DFT results

rev-vdW-DF2 gives the reaction 3 [Al(N(CH3)2)3]2(g) + Ru(CO)4(g) → RuAl6(s) + 9 HN(CH3)2(g) + 9 CH3NCH2(g) + 4 CO(g) (remark: this method missed its lab check, putting depositions too far uphill) a ΔE<sub>el</sub> for the reaction of 20.59 eV, a ΔG<sub>rxn</sub> (200 °C, each gas at 1 bar) of 5.13 eV, a ΔG<sub>rxn</sub> (300 °C, each gas at 1 bar) of 2.17 eV and a ΔG<sub>rxn</sub> (400 °C, each gas at 1 bar) of -0.76 eV. r2SCAN+rVV10 predicts that the (11-20) 180° domain wall in wurtzite Zn<sub>0.833</sub>Ca<sub>0.167</sub>O (armchair domain wall, single random-alloy snapshot (240 sites)) has a unit-cell edge a of a single domain of 3.320 Å and a c-axis lattice parameter (single domain) of 5.208 Å.